First-principles data

We ran HSE06 on substitutional C on the O site adjacent to substitutional F on the O site in m-HfO₂ (charge +2, spin 1/2, on the O site with 3 Hf at a mean 2.08 Å and the O site with 3 Hf at a mean 2.08 Å, about C1 symmetry, nucleus: C with 1 O at 1.45 Å and 2 Hf at 2.18 to 2.20 Å, part of the defect and with the most spin) and found that its isotropic ¹³C hyperfine coupling constant is 96.1 MHz, its ¹³C anisotropic hyperfine parameter b (A∥ = a + 2b) is 64.0 MHz, its Voronoi spin population of the atom is 0.726 electrons, its s-orbital spin population in the atom's PAW sphere is 0.025 electrons and its Np↑ − Np↓ in the atom's PAW sphere is 0.347 electrons.

We ran DD-PBE0 on nitrogen substituting for oxygen in amorphous InGaZnO₄ with a low density of 5.53 g/cm³ (remark: a learned potential made the glass; not checked against measurements, and a related check on crystals missed; the sites that gave a value needn't be typical) and found that its site-to-site spread (1σ) in the reaction energy of filling V_O from ½N₂ (empty q = 0, filled q = -1, EF at the CBM) is 0.66 eV and its site-to-site spread (1σ) in the reaction energy of filling V_O from ½N₂ (empty q = +2, filled q = -1, EF at the CBM) is 0.84 eV.

We ran r²SCAN on HSE06 geometries on a substitutional Ag impurity adjacent to an interstitial H atom in c-Si (charge +1, spin 1/2, about C1 symmetry, nucleus: Ag with 1 H at 1.77 Å and 4 Si at 2.40 to 2.77 Å, part of the defect, 2.52 Å from the atom with the most spin) and found that its Voronoi spin population of the atom is 0.123 electrons.

We ran harmonic transition-state theory on r²SCAN+rVV10//rev-vdW-DF2 on the reaction SiH3N(CH3)2* → SiH2N(CH3)2* + H* on Si-terminated ZrSi2(021) (axes c < a < b) (remark: the same calculation in rev-vdW-DF2 missed its lab check on barriers; DFT didn't follow the whole path) and found that its log10 kf(200 °C) in s⁻¹ is 9.9, its log10 kf(300 °C) in s⁻¹ is 10.5, its log10 kf(400 °C) in s⁻¹ is 11.0, its log10 of the reverse rate constant in s⁻¹ at 300 °C, per site at unit coverages is 0.8 and its log10 of the reactive uptake coefficient per gas-surface collision at T = 300 °C is 0.0.

When the asymmetric 68° grain boundary (-2 1 1 3)/(-2 1 1 -8) in hcp Ru is calculated with PBEsol + Landauer transport (remark: the same calculation in r2SCAN missed its lab check), the area-normalized resistance is 0.683 fΩ m², the 1 − T̄ for electrons incident from the (-2 1 1 3) grain (T̄ = mean transmission probability) is 54.5 %, the 1 − T̄ for electrons incident from the (-2 1 1 -8) grain (T̄ = mean transmission probability) is 54.0 % and the Landauer conductance divided by cross-sectional area is 0.7941 ×10¹⁵ S/m².

When P on Si's site in α-quartz SiO2 (P3221) (net spin 1 μB at charge 0 and 0 μB at charge -1, in a metastable form at charge -1) is calculated with HSE06 (remark: one charge is never the lowest (negative U)), the mass-weighted atomic displacement between the relaxed 0 and -1 charge states is 2.58 amu^½ Å and the maximum ionic displacement between the 0 and -1 charge states is 0.25 Å.

We ran RPBE//rev-vdW-DF2 on the surface reaction SiHBr₃_ads → SiHBr₂_ads + Br_ads on single-crystal Mo(110) (remark: not checked against measurements) and found that its reaction energy at infinite separation of the adsorbed species is -2.58 eV.

We ran transition-state theory on rev-vdW-DF2//r²SCAN+rVV10 on the reaction N-H* + SiH3(NiPr2) → N-SiH3* + HNiPr2 (first ligand exchange) on β-Si₃N₄(0001), surface coverage 6.0 NH₂ nm⁻² and 6.0 NH nm⁻² (surface supercell of 1.50 nm²) (remark: r2SCAN+rVV10 missed its lab check on barriers) and found that its log10 of the rate constant in s⁻¹ from the adsorbed state at 100 °C is -4.7, its log10 of the rate constant in s⁻¹ from the adsorbed state at 200 °C is -1.2, its log10 of the rate constant in s⁻¹ from the adsorbed state at 300 °C is 1.1 and its log10 of the rate constant in s⁻¹ from the adsorbed state at 400 °C is 2.7.

We ran r²SCAN on r²SCAN+rVV10 geometries on a B atom (in BCl2; bonded to 2 Cl, and to N of the surface) of reacted BCl3 (split into BCl2 (on Al and N) and Cl (on Al)) on clean (10-10) surface of AlN (at a coverage of 1.08/nm²) (remark: other products may be lower; less sure, as electrons probably drifted into a level that the hole pulls down) and found that its q_Bader(B) with the core hole (hole charge included) is 0.89 e and its gain in QTAIM electron population of the adsorbate due to the core hole (exaggerates the charge transfer) is 0.99.

We ran r²SCAN+rVV10 on the reaction SiHCl3(g) → SiCl3* + H* (dissociative adsorption; SiCl3 goes to the C atom and H to the Si atom) at an atom of a step's edge and the lower terrace's nearest (bare Si and bare C) on H-covered 4H-SiC(000-1) with bilayer steps, apart from the reacting sites (surface supercell of 2.62 nm²) and found that its ZPE(adsorbed state before reaction) − ZPE(separated reactants) is 0.00 eV and its ΔE_ZPE of the product state, referenced to the separated reactants is 0.04 eV.

When an ordered monolayer of the phosphonic acid C8H19O3P (R-PO(OH)2 → RPO3H* + ½ H2, R = octyl) on unmodified iridium (111) (Γ = 5.24 molecules nm⁻², 1/cell) is calculated with r²SCAN+rVV10 on rev-vdW-DF2 geometries (remark: not checked against measurements; a thicker slab probably binds a little more strongly), the energy change per molecule on reaction of the gas with the uncoated surface (negative if energy is released) is -2.06 eV.

We ran r²SCAN ΔSCF on r²SCAN+rVV10 geometries on a surface O atom (bonded to H and Al, and to W of the adsorbate; 0.1 Å below the adsorbate-free surface's top heavy atom) beside intact adsorbed WF6 on amorphous Al2O3 with 7.2 OH per nm² (coverage 0.90 per nm²) (remark: its lab check passed, but had no case like this; one small patch, and a learned potential made the glass; the surface is metastable, as it has a lower form; a bond of the surface opens) and found that its O 1s XPS peak position on a binding-energy scale zeroed at the adsorbate-free surface's vacuum level and calibrated with one measured line is 538.17 eV, its EB(O 1s) − EB(substrate O 1s) is 2.14 eV, its initial-state contribution to the O 1s core-level shift relative to the substrate peak is 1.54 eV and its final-state (screening) contribution to the O 1s binding energy shift from the substrate line is 0.60 eV.